Computed values

At the PW6B95-D3(BJ)//ωB97X-D3(BJ) level, the gas-phase oxidative addition Rh(CH2CHCH2)(CO)2 + SiHCl3 → RhH(CH2CHCH2)(SiCl3)(CO)2 (remark: the same calculation in ωB97M-V missed its lab check on activation energies) shows an activation enthalpy at 298 K relative to the separated reactants on the singlet surface of 2.8 kJ mol⁻¹.